Calculations on SrAu₂GaSn (space group I4̄m2) with DFT-PBEsol yield a cell volume per atom of 23.0 Å3/atom.
Calculations on In₃PSb₂ (space group P3m1) with DFT-r2SCAN yield a cell volume per atom of 31.9 Å3/atom.